First-principles data

amorphous In-Ga-Zn oxide (In:Ga:Zn = 3:1:1), O atom (neighbours Ga at 1.88 Å (which has 4 O), Ga at 2.09 Å (5 O), In at 2.15 Å (5 O)), defect-free, quenched sample 6 by HSE06 ΔSCF on r²SCAN geometries (remark: not checked against measurements; a learned potential made the glass) => XPS chemical shift ΔEb of the O 1s level relative to its mean in the defect-free film -0.35 eV
bare rutile TiO2(110), ordered monolayer of the sulfonic acid C10H5F17O3S (R-SO3H → RSO3* + H*, R = 1H,1H,2H,2H-perfluorodecyl, H* on a surface anion) by r²SCAN+rVV10 on rev-vdW-DF2 geometries (remark: not checked against measurements; sensitive to the slab's thickness; a small difference, which magnifies errors) => energy change per molecule added on taking the packing density from 2.09 to 2.61 per nm² (negative if energy is released) -3.1 eV, energy change per molecule added on taking the packing density from 2.61 to 3.49 per nm² (negative if energy is released) -1.4 eV
the aqueous cleavage of the Si-O bond of Si(OH)2-O in the ring Si(OH)2O(SiH2O)2 (a cluster model of strained SiO2) by H3PO4 with H3O⁺, 3 further explicit waters, etchant at 1 mol/L, its parts already together, associative path by ωB97M-V/SMD//B3LYP-D4 (remark: this method missed its lab check) => electronic energy change on forming the reactant complex from the isolated reactants -45.3 kJ mol⁻¹, relative electronic energy of TS1 (Si–O bond forming, separated reactants = 0) -15.8 kJ mol⁻¹, electronic energy of formation of the first intermediate (adduct) from the isolated reactants -27.5 kJ mol⁻¹, ΔE(TS2, 2 H transfers) relative to separated reactants -2.7 kJ mol⁻¹, electronic energy ΔE of intermediate 2 (adduct) referenced to the free reactants -25.8 kJ mol⁻¹, E_rel(TS3) vs. separated reactants, Si-O breaking, 2 H transferred 5.5 kJ mol⁻¹
amorphous indium-zinc oxide (5:1 In:Zn), In atom (bonded to 5 O; 2.34 Å from the defect) at an O vacancy (charge 0; the missing O was bonded to 3 In; nearest metals In at 2.3 Å, In at 2.3 Å, In at 2.4 Å, In at 2.8 Å and In at 3.2 Å) by r²SCAN (remark: not checked against measurements; a learned potential made the glass; with the core hole its sign may differ) => initial-state contribution to the In 1s binding energy shift from the average over In atoms in the defect-free film 0.55 eV, initial-state chemical shift of the In 1s XPS binding energy from the same atom's defect-free value 0.33 eV